First-principles data

According to DFT (LDA), BaCaPd [P2_1/m, No. 11] has an average DOS within approximately ±0.2 eV of the Fermi level of 0.482 states/eV per atom.